DFT results

According to r2SCAN, with faces that a learned potential relaxed and DFT didn't, AlTi4N4 (space group I4/m) (face: (0 0 1)) has a formation energy of a 5 nm nanoparticle from MLIP-relaxed slabs (no DFT relaxation) of -1.401 eV atom⁻¹.
At the r2SCAN, with faces that a learned potential relaxed and DFT didn't level, Hf5BN3 (space group R-3m) shows a formation energy of a 5 nm nanoparticle from MLIP-relaxed slabs (no DFT relaxation) of -1.141 eV atom⁻¹.
According to r2SCAN+rVV10, with faces that a learned potential relaxed and DFT didn't, NaLiSiB3 (space group R-3m) has a formation energy of a 5 nm nanoparticle from MLIP-relaxed slabs (no DFT relaxation) of -0.065 eV atom⁻¹.
At the r2SCAN+rVV10, with faces that a learned potential relaxed and DFT didn't level, Li4Ba2Cu11 (space group P-3m1) shows a formation energy of a 5 nm nanoparticle from MLIP-relaxed slabs (no DFT relaxation) of 0.114 eV atom⁻¹.
According to r2SCAN, with faces that a learned potential relaxed and DFT didn't, KBa2HfTaO7 (space group P4/mmm) has a formation energy of a 5 nm nanoparticle from MLIP-relaxed slabs (no DFT relaxation) of -3.123 eV atom⁻¹.
According to r2SCAN, with faces that a learned potential relaxed and DFT didn't, La2Ni2Br (space group P-6m2) has a formation energy of a 5 nm nanoparticle from MLIP-relaxed slabs (no DFT relaxation) of -0.722 eV atom⁻¹.
According to r2SCAN, with faces that a learned potential relaxed and DFT didn't, KBiO2 (space group C2/c) has a formation energy of a 5 nm nanoparticle from MLIP-relaxed slabs (no DFT relaxation) of -1.432 eV atom⁻¹.
According to r2SCAN, with faces that a learned potential relaxed and DFT didn't, ordered Zr2Se0.5S0.5 (space group P4mm) has a formation energy of a 5 nm nanoparticle from MLIP-relaxed slabs (no DFT relaxation) of -0.868 eV atom⁻¹.
According to r2SCAN, with faces that a learned potential relaxed and DFT didn't, SrCuO2 (space group Cmcm) has a formation energy of a 5 nm nanoparticle from MLIP-relaxed slabs (no DFT relaxation) of -1.832 eV atom⁻¹.
At the r2SCAN+rVV10, with faces that a learned potential relaxed and DFT didn't level, Zr3In2N2 (space group P-3m1) shows a formation energy of a 5 nm nanoparticle from MLIP-relaxed slabs (no DFT relaxation) of -1.055 eV atom⁻¹.
According to r2SCAN+U, with faces that a learned potential relaxed and DFT didn't, alpha-manganese dioxide has a formation energy of a 5 nm nanoparticle from MLIP-relaxed slabs (no DFT relaxation) of -1.723 eV atom⁻¹.
According to r2SCAN, with faces that a learned potential relaxed and DFT didn't, CaMo2As2 (space group P-6m2) has a formation energy of a 5 nm nanoparticle from MLIP-relaxed slabs (no DFT relaxation) of -0.411 eV atom⁻¹.
At the r2SCAN, with faces that a learned potential relaxed and DFT didn't level, Mg3Ir8Ge4 (space group Pm-3m) shows a formation energy of a 5 nm nanoparticle from MLIP-relaxed slabs (no DFT relaxation) of -0.109 eV atom⁻¹.
According to r2SCAN+rVV10, with faces that a learned potential relaxed and DFT didn't, Pt2Ga3 (space group P-3m1) (face: (0 0 1)) has a formation energy of a 5 nm nanoparticle from MLIP-relaxed slabs (no DFT relaxation) of -0.457 eV atom⁻¹.
At the r2SCAN, with faces that a learned potential relaxed and DFT didn't level, BaVReO7 (space group P21) shows a formation energy of a 5 nm nanoparticle from MLIP-relaxed slabs (no DFT relaxation) of -2.407 eV atom⁻¹.
According to r2SCAN+rVV10, with faces that a learned potential relaxed and DFT didn't, CsTi3InBi4 (space group P6/mmm) has a formation energy of a 5 nm nanoparticle from MLIP-relaxed slabs (no DFT relaxation) of -0.195 eV atom⁻¹.
According to r2SCAN+D4, with faces that a learned potential relaxed and DFT didn't, 2H-molybdenum disulfide has a formation energy of a 5 nm nanoparticle from MLIP-relaxed slabs (no DFT relaxation) of -0.860 eV atom⁻¹.
At the r2SCAN, with faces that a learned potential relaxed and DFT didn't level, RbTi2O4 (space group P-1) shows a formation energy of a 5 nm nanoparticle from MLIP-relaxed slabs (no DFT relaxation) of -2.903 eV atom⁻¹.
According to r2SCAN, with faces that a learned potential relaxed and DFT didn't, Nb4CuGe3 (space group I4/mcm) (face: (0 0 1)) has a formation energy of a 5 nm nanoparticle from MLIP-relaxed slabs (no DFT relaxation) of -0.158 eV atom⁻¹.
At the r2SCAN, with faces that a learned potential relaxed and DFT didn't level, K2O2 (space group P-62m) shows a formation energy of a 5 nm nanoparticle from MLIP-relaxed slabs (no DFT relaxation) of -1.087 eV atom⁻¹.
According to r2SCAN+rVV10, with faces that a learned potential relaxed and DFT didn't, Zn3Al2Sn3As8 (space group I-43m) has a formation energy of a 5 nm nanoparticle from MLIP-relaxed slabs (no DFT relaxation) of -0.133 eV atom⁻¹.
At the r2SCAN, with faces that a learned potential relaxed and DFT didn't level, BaRu2O6 (space group P-31m) shows a formation energy of a 5 nm nanoparticle from MLIP-relaxed slabs (no DFT relaxation) of -1.582 eV atom⁻¹.
According to r2SCAN, with faces that a learned potential relaxed and DFT didn't, V13O16 (space group I-43m) has a formation energy of a 5 nm nanoparticle from MLIP-relaxed slabs (no DFT relaxation) of -2.354 eV atom⁻¹.
According to r2SCAN+rVV10, with faces that a learned potential relaxed and DFT didn't, Laves phase CsBi2 has a formation energy of a 5 nm nanoparticle from MLIP-relaxed slabs (no DFT relaxation) of -0.295 eV atom⁻¹.
At the rev-vdW-DF2, with faces that a learned potential relaxed and DFT didn't level, lead(IV) sulfide (PbS2) (space group Pa-3) shows a formation energy of a 5 nm nanoparticle from MLIP-relaxed slabs (no DFT relaxation) of -0.270 eV atom⁻¹.
At the r2SCAN+rVV10, with faces that a learned potential relaxed and DFT didn't level, 2H-BaNiO3 (space group P63/mmc) shows a formation energy of a 5 nm nanoparticle from MLIP-relaxed slabs (no DFT relaxation) of -1.909 eV atom⁻¹.
At the r2SCAN, with faces that a learned potential relaxed and DFT didn't level, YSGG (YSGG) shows a formation energy of a 5 nm nanoparticle from MLIP-relaxed slabs (no DFT relaxation) of -3.082 eV atom⁻¹.
According to r2SCAN, with faces that a learned potential relaxed and DFT didn't, SCBO (SrCu2(BO3)2) (space group I-42m) has a formation energy of a 5 nm nanoparticle from MLIP-relaxed slabs (no DFT relaxation) of -2.028 eV atom⁻¹.
According to r2SCAN, with faces that a learned potential relaxed and DFT didn't, Ti5N6 (space group Cmmm) has a formation energy of a 5 nm nanoparticle from MLIP-relaxed slabs (no DFT relaxation) of -1.615 eV atom⁻¹.
At the PBEsol, with faces that a learned potential relaxed and DFT didn't level, BaSr4Zn2HfN6 (space group P4/nmm) shows a formation energy of a 5 nm nanoparticle from MLIP-relaxed slabs (no DFT relaxation) of -0.723 eV atom⁻¹.
According to r2SCAN, with faces that a learned potential relaxed and DFT didn't, NaHg2AlO4 (space group P2/c) has a formation energy of a 5 nm nanoparticle from MLIP-relaxed slabs (no DFT relaxation) of -1.470 eV atom⁻¹.
According to r2SCAN, with faces that a learned potential relaxed and DFT didn't, RbInO2 (space group C2/c) has a formation energy of a 5 nm nanoparticle from MLIP-relaxed slabs (no DFT relaxation) of -1.469 eV atom⁻¹.